Simulation summary

r²SCAN predicts that the Sc2S2Se(100) surface [I-4m2, tetragonal] (11.3 Å thin film) has a surface energy γ of 0.52 J/m².